DFT results

Formula & Space group & System & Method & Remark & Result \\
\hline
a-In–Ga–Zn–O with cation ratio In:Ga:Zn = 2:1:1 & - & O atom (bonded to 2 In and 1 Ga; 3.91 Å from the defect) at an O vacancy (charge 0; the missing O was bonded to 3 In; nearest metals In at 1.7 Å, In at 1.9 Å, In at 2.3 Å, In at 3.1 Å and Ga at 3.3 Å) & LAK on r2SCAN geometries & such values missed their lab check; a learned potential made the glass & quadrupole coupling C_Q of ¹⁷O 3.49 MHz \\
Si2N2O & Cmc2_1, no. 36 & substitutional P on the Si site, charge -2, spin 1/2, about C1 symmetry, nucleus: N with 2 Si at 1.63 Å, 2.68 Å from the atom with the most spin & DD-PBE0 on HSE06 geometries & this charge is never the stable one & isotropic ¹⁴N hyperfine coupling a 26.6 MHz; axial ¹⁴N hyperfine coupling b (A∥ = a + 2b) 3.79 MHz; quadrupole coupling eQVzz/h of ¹⁴N 1.07 MHz; net spin on the atom (in its Voronoi cell) 0.082 electrons \\
amorphous Si3N4 with 4.3 NH2 and 4.3 NH per nm² & - & reaction [C11H19O2]* + Hf(NMe2)4 → NMe2* + [C11H19O2]Hf(NMe2)3 (Hf(NMe2)4 = tetrakis(dimethylamido)hafnium) at a full inhibitor layer of 2,2,6,6-tetramethyl-3,5-heptanedione (enol) (bound by Hthd + NH2* → C11H19O2* + NH3; 1.7 per nm²), less one molecule per cell,, 1.16 nm² cell & ωB97M-V//r2SCAN+rVV10 & not checked against measurements; from a constrained structure, not a true saddle; its edge-sharing tetrahedra may be unusually reactive; one patch of a glass that a learned potential made; other bonds change too; the reference layer relaxed to a lower form; the slab has a lower form & transition-state energy (relative to the separated reactants) 4.16 eV; activation barrier (from the adsorbed state) 5.34 eV \\
Lu2Pt & Pnma, no. 62 & r2SCAN-optimized geometry with lattice parameters b < a < c & r2SCAN + SOC + Boltzmann transport with a constant mean free path & the same calculation in r2SCAN missed its lab check; a component's sign depends on the scattering that is assumed; so anisotropic that a polycrystal's value can lie far from the mean & ordinary weak-field Hall coefficient at 295 K (negative if electron-like) (field along a) 0.053 ×10⁻¹⁰ m³/C; ordinary weak-field Hall coefficient at 295 K (negative if electron-like) (field along b) -6.89 ×10⁻¹⁰ m³/C; ordinary weak-field Hall coefficient at 295 K (negative if electron-like) (field along c) 0.251 ×10⁻¹⁰ m³/C; ordinary weak-field Hall coefficient at 295 K (negative if electron-like) (averaged over directions) -2.19 ×10⁻¹⁰ m³/C \\
diamond cubic Si & Fd-3m & interstitial Os, charge -1, spin 1/2, about D2d symmetry, nucleus: Si with 4 Si at 2.30 to 2.35 Å, 4.77 Å from the atom with the most spin, mean of 4 alike & HSE06 & - & net spin on the atom (in its Voronoi cell) 0.001 electrons; net s spin on the atom (in its PAW sphere) -0.001 electrons; net p spin on the atom (in its PAW sphere) -0.003 electrons; net d spin on the atom (in its PAW sphere) 0.001 electrons \\
ordered Hf0.5Zr0.5O2 & Cmmm, no. 65 & substitutional Mg on the Hf site & r2SCAN with HSE06 band edges + a polaron self-interaction correction & the host's gap may be too narrow; the carriers probably lie mostly on the host's atoms & transition level above valence band (-1/-2) 0.95 eV; transition level below conduction band (-1/-2) 4.35 eV \\
amorphous HfO2 with 6.7 OH per nm² & - & N atom (in C6H18HfN3; bonded to 2 C and Hf; accepting an H bond from O; one of 2 alike) of the adsorbed product of the step O-H* + Hf(NMe2)4 → O-Hf(NMe2)3* + HNMe2, coverage 0.84 per nm² & r2SCAN ΔSCF on r2SCAN+rVV10 geometries & not checked against measurements; one small patch, and a learned potential made the glass; the product may have lower forms & core-level N 1s binding-energy shift (relative to N bonded to 2 C and Hf in gaseous Hf(NMe2)4) -0.90 eV; initial-state part of the N 1s shift (relative to N bonded to 2 C and Hf in gaseous Hf(NMe2)4) -0.05 eV; final-state (screening) part of the N 1s shift (relative to N bonded to 2 C and Hf in gaseous Hf(NMe2)4) -0.85 eV \\
hydroxylated anatase TiO2(001) with 4.7 terminal OH/nm² after adsorption of 4.7 HCl/nm² & - & removal of one surface atom as TiCl4(g), 1.28 nm² slab cell & r2SCAN+rVV10 & not checked against measurements; an upper bound & removal energy (at the easiest site found, with any ligands taken from the surface) 4.53 eV \\
gaseous GeH(vinyl)⁻ & - & doublet, anion of: hydrido(vinyl)germanium & ωB97X-D3(BJ) & - & Hirshfeld charge on the Ge atom -0.41 e; Hirshfeld charge on the lone H on the central Ge -0.16 e; Hirshfeld charge on the vinyl ligand -0.42 e; Hirshfeld spin population on the Ge atom 0.77; Hirshfeld spin population on the lone H on the central Ge 0.03; Hirshfeld spin population on the vinyl ligand 0.20 \\
the gas-phase dissociation RhCl2Br → RhClBr + Cl & - & - & ωB97M-V//ωB97X-D3(BJ) & not checked against measurements; a ground state's spin is unsure & bond dissociation energy at 0 K 2.03 eV \\
gaseous Te(SH) & - & name: (sulfanyl)tellurium & ωB97X-D3(BJ) & - & Te-S distance 2.323 Å \\
a-SiO2 with an OH site density of 4.1 sites/nm² & - & reaction [CH3O3S]* + Mo(CO)6 → [CH3O3S]Mo(CO)5* + CO at a full inhibitor layer of methanesulfonic acid (bound by MeSO3H + OH* → CH3SO3* + H2O; 3.4 per nm²), less one molecule per cell,, in-plane cell area 1.45 nm² & ωB97M-V//r2SCAN+rVV10 & not checked against measurements; one patch of a glass that a learned potential made; the slab has a lower form & transition-state energy (relative to the separated reactants) 0.62 eV; activation barrier (from the adsorbed state) 1.53 eV; reaction energy (from the separated reactants to the adsorbed products) 0.22 eV; reaction energy (from the separated reactants to the separated products) 0.40 eV \\
initially clean Ge(100)-p(2×2) with buckled dimers after adsorption of 6.3 Cl atoms per nm² & - & 1.28 nm² slab cell & r2SCAN+rVV10 & this method missed its lab check on level shifts & highest occupied level of the slab (relative to vacuum) -6.40 eV; lowest unoccupied level of the slab (relative to vacuum) -5.08 eV \\
scission of surface-bound Ni(C2H5)Cl into surface-bound NiCl and C2H5 on the Al/Ni termination of NiAl(110) & - & - & harmonic transition-state theory on RPBE//rev-vdW-DF2 & - & log10 of the forward rate constant in s⁻¹ (200 °C) 4.6; log10 of the forward rate constant in s⁻¹ (300 °C) 5.9; log10 of the forward rate constant in s⁻¹ (400 °C) 6.8; log10 of the backward rate constant in s⁻¹ (300 °C, per site at unit coverages) 9.4 \\
polar o-Hf0.5Zr0.5O2 with 6.25% of the cations replaced by Ge & - & Hf15Zr15Ge2O64 SQS (one configuration), (111) film, in-plane strain -1% biaxial, single domain, long axis labelled 1, polarization axis labelled 3 with its sense taken from the fluorite parent & PBEsol & not checked against measurements & piezoelectric constant d33,f of a clamped film (along its normal) -5.27 pm/V \\
a-InGaZnO (In:Ga:Zn = 4:1:1) with one O atom replaced by N & - & per-site values, averaged & HSE06 & a learned potential made the glass; not checked against measurements, and a related check on crystals missed & transition level above valence band (+1/-1) 1.73 eV \\
InGaZnO4 & P2/m & Al on Zn's site, Ga and Zn ordered in rows, charge +1, atom: O with 1 Al at 1.83 Å and 2 Ga at 1.96 to 1.97 Å, 1.8 Å from the defect & r2SCAN ΔSCF & such values missed their lab check & core-level O 1s binding-energy shift (relative to the same site in the perfect crystal) 0.77 eV; core-level O 1s binding-energy shift (relative to the mean over O's sites in the perfect crystal) 1.04 eV; initial-state part of the O 1s shift (relative to the same site in the perfect crystal) 0.59 eV; final-state (screening) part of the O 1s shift (relative to the same site in the perfect crystal) 0.18 eV \\
dangling bond on a germanium atom with two Ge and one O nearest neighbors, in the vicinity of the Al2O3/Ge(001) interface & - & 0.3 Å into the Ge from interface 2, the lower (001) face of Ge against Al2O3, total charge 0, reaction: Ge• + H2 → Ge-H + H & HISS & one path at one site in one model; the released atom ends up bonded, not free; an end point may not be fully relaxed; not checked against measurements & energy of the final state relative to the neutral dangling bond alone and H2 in the gas 0.41 eV; reaction energy from separated reactants to separated products 1.49 eV \\
β-SiC & - & substitutional Nb on the C site, charge state +1, off-center Nb, free-carrier scattering neglected, defect concentration 1×10²⁰ cm⁻³ & PBEsol (partly with r2SCAN force constants) + T-matrix and Boltzmann transport & the same calculation in r2SCAN missed its lab check on dopants that give free carriers; from a small supercell, whose images affect the defect strongly & mean phonon-defect scattering rate from the mass change alone (2 THz) 0.78 ns⁻¹; mean phonon-defect scattering rate from the mass change alone (3 THz) 5.9 ns⁻¹; mean phonon-defect scattering rate from the mass change alone (4 THz) 38 ns⁻¹; mean phonon-defect scattering rate from the mass change alone (6 THz) 290 ns⁻¹; mean phonon-defect scattering rate from the mass change alone (8 THz) 83 ns⁻¹; mean phonon-defect scattering rate from the mass change alone (12 THz) 78 ns⁻¹ \\
H2SO4 attack on a Si(OSiH3)2F-OSiH3 cluster representing SiO2 with Si–O bond rupture in aqueous medium & - & explicit solvation by 3 extra waters, 1 molar etchant in preassociated form, associative channel & ωB97M-V/SMD//B3LYP-D4 & this method missed its lab check & gas-phase electronic part of the Gibbs energy barrier at 25 °C -62.1 kJ/mol; continuum solvation part of the Gibbs energy barrier at 25 °C 61.1 kJ/mol; zero-point part of the Gibbs energy barrier at 25 °C 10.4 kJ/mol; thermal enthalpy part of the Gibbs energy barrier at 25 °C -3.2 kJ/mol; entropic (-TΔS) part of the Gibbs energy barrier at 25 °C 69.0 kJ/mol \\
amorphous-phase Ru80Si20 & - & melted and then quenched & LDA on PBEsol geometries & a learned potential made the glass & density of states at the Fermi level 0.89 states/(eV atom) \\
gas-phase dissociative electron attachment e⁻ + SiF3(Me-amd) → SiF3 + Me-amd⁻ & - & Me-amd: N,N'-dimethylacetamidinato & PBE0-D3(BJ)//ωB97X-D3(BJ) & not checked against measurements & thermochemical threshold energy at 0 K 3.00 eV \\
isolated Ir adatom at the B-type step (triangular microfacet) on Co(0001) & - & - & r2SCAN+rVV10 & the adatom is metastable, as it's lower once it enters or rearranges the surface & energy at the step's foot relative to the terrace -1.022 eV \\
Si4O5N2 in the amorphous state & - & one triplet O2 molecule, most stable location in one simulation box, center-to-nearest-atom distance in undisturbed glass: 2.69 Å, shortest O···O contact: 2.77 Å & r2SCAN+rVV10 & not checked against measurements; a learned potential made the glass; the search can miss sites where the gas takes an electron or reacts & solution energy (from the free gas, negative if bound) -0.22 eV; zero-point correction to the solution energy 0.04 eV \\
zinc-blende SiGe & F-43m & interstitial Zn, an ordered alloy, net spin 1 μB at charge +1 and 0 μB at charge 0 & r2SCAN & such barriers missed their lab check, and real ones can be far lower & classical capture barrier from the configuration-coordinate curves (hole capture at charge 0) 0.56 eV; Marcus capture barrier (hole capture at charge 0) 0.80 eV \\
hexafluoroacetylacetone (enol) adsorbed on bare AlN(10-10) & - & coverage 1.08 per nm², reacted: split into C5H2O2F5 (on Al and N) and F (on Al), 1 O-H and 1 C-F bonds opened and 1 O-H bond formed & HSE06-D3//r2SCAN+rVV10 & not checked against measurements; other products may be lower & reactive adsorption energy from the gas (negative if exothermic) -5.54 eV \\
Be/Sn co-substituted wurtzite AlN with cation-site fractions of 8.33% Be and 8.33% Sn & - & zero external stress, random alloy modelled by one Al40Be4Sn4N48 SQS & HSE06 & the same calculation in r2SCAN+rVV10 missed its lab check & optical permittivity perpendicular to c 4.36; optical permittivity along c 4.59 \\
a-Al2O3 with an OH site density of 7.2 sites/nm² & - & MoO2Cl2 adsorbed on a full inhibitor layer of HCOOH (bound by HCOOH + OH* → CHO2* + H2O; 4.5 per nm²), in-plane cell area 1.11 nm², pressure of the gas 10 Pa & transition-state theory on HSE06-D3(BJ)//r2SCAN+rVV10 & not checked against measurements; one patch of a glass that a learned potential made; the slab has a lower form; with estimated vibrations & log10 of the equilibrium fractional coverage by the intact molecule, ignoring reactions (400 °C) -5.7 \\
gas-phase reaction Al(N(CH3)2)2(iPr-amd) → Al(CH3CH(CH3)NC(CH2)NCH(CH3)CH3)(N(CH3)2) + HN(CH3)2 & - & iPr-amd: N,N'-diisopropylacetamidinate & transition-state theory on ωB97M-V//PBE0-D3(BJ) with Lindemann falloff & this method missed its lab check on main-group rates; the saddle lies below the separated products & log10 of the rate constant in s⁻¹ (300 °C, in 100 Pa of N2) -4.3 \\
gaseous MnH(CO) & - & name: carbonylhydridomanganese & PBE0-D3(BJ)//ωB97X-D3(BJ) & not checked against measurements & vertical ionization energy 7.46 eV; adiabatic ionization energy 6.89 eV; vertical electron affinity 0.54 eV; adiabatic electron affinity 0.59 eV; anion vertical detachment energy 0.61 eV \\
a-In–Ga–Zn–O with cation ratio In:Ga:Zn = 3:1:2 & - & O atom (bonded to 3 In and 1 Zn; 2.55 Å from the defect) at interstitial H (charge -1; as H on metal; nearest metals Zn at 1.7 Å, In at 1.9 Å, In at 2.8 Å, Zn at 3.0 Å and Zn at 3.2 Å) & LAK on r2SCAN geometries & such values missed their lab check; a learned potential made the glass; usually not the lowest form at this charge; includes a lasting rearrangement of the glass & quadrupole coupling C_Q of ¹⁷O 1.40 MHz \\
2H-MoSe2 & - & substitutional Mg on the Mo site & HSE06 & - & zero phonon line (hole capture at charge -2) 1.02 eV; relaxation energy (hole capture at charge -2) 0.05 eV; emission peak if radiative (hole capture at charge -2) 0.98 eV; emission width at 300 K (hole capture at charge -2) 0.12 eV \\